Computed values

| formula | symmetry | system | theory | remark | result |
|---|---|---|---|---|---|
| Sc6ZrSe8 | I4/mmm | Te substituting for Se (6-fold site), 1 in 16 | PBEsol | - | density of states within about 0.4 eV of the Fermi level 0.539 states/eV per atom |
| hexagonal Fe2Co(11-20) surface | P-6m2 | 4.9 Å thick layer | PBEsol | doubtful | surface energy 3.09 J/m² |